DFT results

Within r²SCAN, ThRuSi3 (I4mm, tetragonal) is found to have an intraband plasma energy at the r2SCAN level of 3.73 eV, an electrical resistivity of a square nanowire 8 nm wide at 300 K (r2SCAN) of 38.3 μΩ cm, a phonon-limited resistivity at 77 K from the Ziman formula (r2SCAN) of 3.55 μΩ cm, a r2SCAN relative temperature coefficient of the electron-phonon resistivity, d(ln ρ)/dT, at 300 K of 0.386 % per K, a Drude relaxation time at 300 K (r2SCAN) of 12.6 fs and a resistivity anisotropy ρ_max/ρ_min (r2SCAN) of 1.38.